{"compound": "CoSc2Ta", "space_group": "Imm2, No. 44", "system": "(010)-plane biaxial strain: +1%", "method": "LDA", "density of electronic states g(E) within roughly 0.2 eV on either side of the Fermi level [states/eV per atom]": 1.026, "average v_F [10⁵ m/s]": 2.378}
{"compound": "InPS3Se", "space_group": "P1, No. 1", "method": "PBEsol+D3", "remark": "doubtful: it includes the strain energy of another functional's geometry", "ΔE_f [eV/atom]": -0.4}
{"compound": "Ta2Co3NiSi4", "space_group": "C222", "method": "WC", "remark": "doubtful: the smearing may have much effect on the result", "magnetic moment per atom [Bohr magnetons per atom]": 0.0}
{"compound": "CoMoNb", "space_group": "Cm, No. 8", "system": "I4mm-type ordering", "method": "HSE", "calculated E_gap [eV]": 0.0}
{"compound": "FeNiPd", "space_group": "I4mm, No. 107", "method": "HISS", "remark": "doubtful: it relaxed to a cell whose proportions differ from the given one's by over 8%", "calculated E_gap [eV]": 0.0}
{"compound": "CHfNbSb", "space_group": "P-3m1, No. 164", "method": "SOGGA", "density of electronic states g(E) within roughly 0.2 eV on either side of the Fermi level [states/eV per atom]": 0.426}
{"compound": "Ag2Cu2InMgSc2", "space_group": "P-4m2, No. 115", "method": "HSE", "bulk modulus B_0 [GPa]": 85}
{"compound": "Ca2CdPSb", "space_group": "Cmc21, No. 36", "system": "[100] axis strained uniaxially by +1%", "method": "r²SCAN", "longest Ca bond length in the first coordination shell [Å]": 3.628, "mean ε_trans [%]": -0.317}